{"formula": "tetragonal BaPt3P", "sg": "P4mm", "case": "cell parameters taken from SrPt3P", "xc": "DFT (LDA)", "density of states within about 0.2 eV of the Fermi level [states/eV per atom]": 0.564}